DFT-PBEsol predicts that the (001) surface of RhNi4Cu4 (space group I4/mmm) (d_slab = 5.3 Å) has a net magnetization of 0.39 μB per atom.

DFT-HSE06 predicts that a neutral Ti-on-Mo antisite (next to 8 Mo) in Ti2VMo5 (space group I4/mmm) (32 atoms per supercell) has an average DOS within approximately ±0.4 eV of the Fermi level of 0.965 states/eV per atom.

MS-B86bl predicts that the (100) surface of Cd2HgTe3 (space group Imm2) (d_slab = 9.2 Å) (remark: doubtful: it includes the strain energy of another functional's geometry) has a surface energy per unit area of 0.12 J/m2.

DFT-r2SCAN predicts that the (11-20) surface of CsReF6 (space group R-3) (12.1 Å film) has a surface energy per unit area of 0.01 J/m2.

optB88-vdW predicts that a (11-20)-oriented slab of SrCu (ca. 8 Å thick) has an average DOS within approximately ±0.2 eV of the Fermi level of 0.497 states/eV per atom.

optB88-vdW predicts that CdMg3S3Se (space group Amm2) has a hole eff. mass (directional harmonic avg.) of 0.505 m_e.

DFT-r2SCAN gives the (010) surface of Mn2TiS4 (space group C2/m) (d_slab = 8.2 Å) a net magnetization of 1.26 μB per atom.

PBEsol+DMFT predicts that the (100) surface of RhPtNi2 (space group I-4m2) (d_slab = 5.5 Å) has a largest paramagnetic-state d-shell local moment at long times of 0.549 μ_B, a largest unscreened (instantaneous) d-shell local moment of 1.290 μ_B and a quasiparticle mass enhancement of 2.050.

DFT-HSE06 gives Au substituting for Ge (5-fold site) in GeTe (space group P4/m) (1 in 16) a calculated electronic gap between occupied and empty levels of 0.000 eV.

DFT-HSE06 gives a neutral Mo-on-Sn antisite in MoSn2 (space group I4/mcm) (Mo-rich case, periodic cell with 24 atoms) (remark: doubtful: it includes the strain energy of another functional's geometry) a ΔE_f of 2.56 eV.

DFT-HSE06 gives the (11-20) surface of CsIrS2 (space group P63/mmc) (5.6 Å film) (remark: doubtful: it includes the strain energy of another functional's geometry) a surface energy per unit area of 0.72 J/m2.

HSE06+D3 predicts that ordered HfS1.5Se0.5 (space group P-3m1) has a calculated minimum direct band gap of 1.623 eV.

DFT-r2SCAN predicts that the (100) surface of Mg4AgCu (space group I422) (d_slab = 16.2 Å) has a work function φ of 3.55 eV.

DFT-HSE06 predicts that the (010) surface of BiSO3F (space group P21/m) (7.1 Å film) (remark: doubtful: it includes the strain energy of another functional's geometry) has a surface energy per unit area of 0.23 J/m2.

DFT-r2SCAN gives the (101) surface of HfPd4Zn5 (space group P4/mmm) (d_slab = 6.0 Å) a calculated band-gap energy of 0.00 eV.

PBEsol+DMFT predicts that a neutral O vacancy (site 3 of 6) in Na4NiTeO6 (space group P-1) (48 atoms per supercell) has a largest paramagnetic-state d-shell local moment at long times of 1.890 μ_B and a largest unscreened (instantaneous) d-shell local moment of 1.921 μ_B.

PBEsol+DMFT gives Sb substituting for Mn in Li2MnSnSe4 (space group I-4) (1 in 4) a largest paramagnetic-state d-shell local moment at long times of 4.798 μ_B and a largest unscreened (instantaneous) d-shell local moment of 4.819 μ_B.

DFT (LDA) predicts that a neutral Ru-on-Be antisite (site 1 of 2) in Be2Ru (space group P63/mmc) (36 atoms per supercell) has an average DOS within approximately ±0.4 eV of the Fermi level of 0.647 states/eV per atom.

DFT-HSE06 predicts that the (11-20) surface of LaZrNi2Ge2 (space group P-3m1) (6.3 Å film) (remark: doubtful: it includes the strain energy of another functional's geometry) has a surface energy per unit area of 1.73 J/m2.

DFT-PBEsol gives the (110) surface of CoNiCu3Al5 (space group P4mm) (d_slab = 8.2 Å) an average DOS within approximately ±0.2 eV of the Fermi level of 0.384 states/eV per atom, an electron spin polarization in an energy window around E_F of -6.43 % and a maximum site-projected spin moment of 0.361 μ_B.

DFT-PBEsol gives Si substituting for In (site 3 of 3) in In6AlP7 (space group C2) (1 in 12) (remark: doubtful: it relaxed to a cell whose proportions differ from the given one's by over 8%) a substitutional energy of 1.06 eV.

DFT-PBEsol predicts that Ni incorporated on the Si sublattice (next to 3 Ru, 4 Sc and 2 Ti) in Sc2TiRu3Si3 (space group Cm) (substituted fraction x = 1/9) (remark: doubtful: it relaxed to a cell whose proportions differ from the given one's by over 8%) has an average DOS within approximately ±0.4 eV of the Fermi level of 0.396 states/eV per atom.

DFT-PBEsol gives a (11-20) film of ScVB4 (about 8 Å thick, with Y for the outermost Sc) a mean NN distance of 1.945 Å, a thickness t measured between outermost atomic centres of 6.804 Å and a distance from a substituted site to the nearest host atom in the film of 2.706 Å.

DFT-r2SCAN predicts that the (100) surface of MoGeSi (space group P4/nmm) (d_slab = 3.4 Å) has a work function φ of 4.17 eV.